Computed values

Compound; Symmetry; Functional; DOS(E_F) (with SOC) [per eV per atom]
AsTe; I4/mmm, no. 139; r2SCAN+rVV10; 0.31